orthorhombic O5Sr2Zn3 (Immm) by r2SCAN (remark: has imaginary modes) => electronic contribution to the dielectric constant 4.29, index of refraction (n) 2.07, birefringence magnitude 0.106, reflectance in the transparent region below the gap 0.122, high-frequency polarizability α∞ 16.1 Å³ per formula unit, wavenumber of the highest-lying longitudinal polar phonon 648 cm-1
double perovskite CrO6SbSr2 (C2/m) by HSE06 => electronic contribution to the dielectric constant 4.03, index of refraction (n) 2.01, birefringence magnitude 0.012, reflectance in the transparent region below the gap 0.112, high-frequency polarizability α∞ 14.7 Å³ per formula unit
LiNbO3-type zinc metagermanate by r2SCAN => electronic contribution to the dielectric constant 4.30, phonon contribution to the static permittivity 13.7, index of refraction (n) 2.07, birefringence magnitude 0.025, reflectance in the transparent region below the gap 0.122, high-frequency polarizability α∞ 5.93 Å³ per formula unit
malayaite (CaO5SiSn) by HSE06 => electronic contribution to the dielectric constant 3.10, index of refraction (n) 1.76, birefringence magnitude 0.045, reflectance in the transparent region below the gap 0.076, high-frequency polarizability α∞ 9.65 Å³ per formula unit [lab value: refractive index = 1.784 (malayaite, at 589 nm, single value given for biaxial mineral)]
rhombohedral In2Mg3S6 (R3) by HSE06 => electronic contribution to the dielectric constant 4.39, index of refraction (n) 2.09, birefringence magnitude 0.000, reflectance in the transparent region below the gap 0.125, high-frequency polarizability α∞ 33.9 Å³ per formula unit
Mn(SCN)2 (C2/m) by HSE06 => electronic contribution to the dielectric constant 3.71, index of refraction (n) 1.93, birefringence magnitude 0.571, reflectance in the transparent region below the gap 0.100, high-frequency polarizability α∞ 13.8 Å³ per formula unit
orthorhombic Cr2MoSi6 (C222) by r2SCAN => electronic contribution to the dielectric constant 27.0, phonon contribution to the static permittivity 28.1, index of refraction (n) 5.20, birefringence magnitude 0.428, reflectance in the transparent region below the gap 0.459, high-frequency polarizability α∞ 23.5 Å³ per formula unit
MnZr4(PO4)6 (R-3) by r2SCAN+U and HSE06 => electronic contribution to the dielectric constant 2.81, phonon contribution to the static permittivity 6.25, index of refraction (n) 1.68, birefringence magnitude 0.010, reflectance in the transparent region below the gap 0.064, high-frequency polarizability α∞ 44.8 Å³ per formula unit
BaCoTeO6 (C2) by HSE06 => electronic contribution to the dielectric constant 4.13, index of refraction (n) 2.03, birefringence magnitude 0.351, reflectance in the transparent region below the gap 0.116, high-frequency polarizability α∞ 15.8 Å³ per formula unit
CsY(BH4)4 (I41/a) by r2SCAN (remark: has imaginary modes) => electronic contribution to the dielectric constant 2.37, index of refraction (n) 1.54, birefringence magnitude 0.007, reflectance in the transparent region below the gap 0.045, high-frequency polarizability α∞ 20.1 Å³ per formula unit, wavenumber of the highest-lying longitudinal polar phonon 2579 cm-1
Cs2Al2As2O7 (Imm2) by HSE06 => electronic contribution to the dielectric constant 2.72, index of refraction (n) 1.65, birefringence magnitude 0.047, reflectance in the transparent region below the gap 0.060, high-frequency polarizability α∞ 21.4 Å³ per formula unit
rhombohedral InSe3Y (R3m) by HSE06 => electronic contribution to the dielectric constant 6.35, index of refraction (n) 2.52, birefringence magnitude 0.041, reflectance in the transparent region below the gap 0.186, high-frequency polarizability α∞ 22.0 Å³ per formula unit
monoclinic silver selenite (Ag2SeO3) (P2_1/c) by r2SCAN => electronic contribution to the dielectric constant 4.55, phonon contribution to the static permittivity 5.40, index of refraction (n) 2.13, birefringence magnitude 0.079, reflectance in the transparent region below the gap 0.131, high-frequency polarizability α∞ 11.3 Å³ per formula unit
monoclinic O5SrTi2 (C2) by r2SCAN => electronic contribution to the dielectric constant 4.78, phonon contribution to the static permittivity 35.3, index of refraction (n) 2.19, birefringence magnitude 0.111, reflectance in the transparent region below the gap 0.139, high-frequency polarizability α∞ 13.0 Å³ per formula unit
cubic O8Sr6Ti (Fm-3m) by r2SCAN => electronic contribution to the dielectric constant 3.58, phonon contribution to the static permittivity 17.2, index of refraction (n) 1.89, birefringence magnitude 0.000, reflectance in the transparent region below the gap 0.095, high-frequency polarizability α∞ 27.8 Å³ per formula unit
monoclinic Bi6HfO16P2 (C2) by HSE06 => electronic contribution to the dielectric constant 4.41, index of refraction (n) 2.10, birefringence magnitude 0.123, reflectance in the transparent region below the gap 0.126, high-frequency polarizability α∞ 45.3 Å³ per formula unit